crystal  symmetry  case  method  remark  result
GaSb  I-4m2  -  LAK  -  N(E) within ~0.2 eV of E$_F$ 0.391 states/eV per atom; average electron speed at the Fermi level 11.98 10⁵ m/s
platinum silicide (PtSi)  P2$_1$3, No. 198  -  r²SCAN+rVV10  -  N(E) within ~0.2 eV of E$_F$ 0.190 states/eV per atom
HfZrN2  C2/m  -  GGA-PBE  -  N(E) within ~0.2 eV of E$_F$ 0.310 states/eV per atom
Zr2Ti2CN3  R-3m  -0.75% biaxial strain in the (0001) plane  r²SCAN  -  N(E) within ~0.2 eV of E$_F$ 0.322 states/eV per atom; strain energy 2.082 meV atom⁻¹; mean in-plane stress (negative in compression) -3.861 GPa
WTiN$_2$  P$\bar{6}$m2, No. 187  +2% biaxial strain in (0001), no Poisson relaxation  PBEsol+SOC  doubtful: the average over energy may be far from the value at the Fermi level itself, and can even change the other way  N(E) within ~0.2 eV of E$_F$ 0.500 states/eV per atom
Pt3Ni3Al2  Pmmm  +2.4% biaxial strain in the (001) plane  GGA-PBE  -  N(E) within ~0.2 eV of E$_F$ 0.756 states/eV per atom; electron spin polarization in an energy window around E$_F$ -38.79 %; largest local spin magnetic moment μ$_{spin}$ 0.409 μ_B; strain energy 10.17 meV atom⁻¹; mean in-plane stress (negative in compression) 4.972 GPa
half-Heusler SnCuMg  -  -  GGA-PBE  -  N(E) within ~0.2 eV of E$_F$ 0.349 states/eV per atom; average electron speed at the Fermi level 9.880 10⁵ m/s; isotropic shear modulus μ (Hill approximation) 34.77 GPa; Young's modulus (Voigt–Reuss–Hill average) 88.22 GPa; elastic stiffness constant C$_{11}$ 107.0 GPa; elastic stiffness constant C$_{12}$ 41.81 GPa
CoTiGe  P$\bar{6}$2m, No. 189  -  DFT-LDA  -  N(E) within ~0.2 eV of E$_F$ 0.830 states/eV per atom; largest local spin magnetic moment μ$_{spin}$ 0.000 μ_B
B1-MoN  Fm-3m  -  GGA-PBE  -  N(E) within ~0.2 eV of E$_F$ 0.854 states/eV per atom; average electron speed at the Fermi level 5.949 10⁵ m/s; E − E(P63/mmc) 376.9 meV atom⁻¹
Zn$_4$CuNi  P6/mmm, No. 191  -  PW91  -  N(E) within ~0.2 eV of E$_F$ 0.285 states/eV per atom
Na$_2$NBr  P$\bar{6}$m2, No. 187  -  r²SCAN+D4  -  N(E) within ~0.2 eV of E$_F$ 0.307 states/eV per atom
CrCuNI  R3m, No. 160  pressure: 4 GPa  DFT-LDA  not the ground state  N(E) within ~0.2 eV of E$_F$ 0.648 states/eV per atom; average electron speed at the Fermi level 2.235 10⁵ m/s; electron spin polarization in an energy window around E$_F$ 52.13 %; largest local spin magnetic moment μ$_{spin}$ 2.625 μ_B